Simulation summary

The reaction Si-H* + Hf(MeCp)2Me(OMe) → Si-Hf(MeCp)2(OMe)* + CH4 (Hf(MeCp)2Me(OMe) = methoxo(methyl)bis(methylcyclopentadienyl)hafnium) on (2×1)-reconstructed Si(100) with each dimer capped by one NH2 and one H (NH2 groups all on the same side of the row) (surface cell area 1.18 nm²) was studied in r2SCAN+rVV10, where its length of the new Hf-Si bond in the product equals 2.93 Å.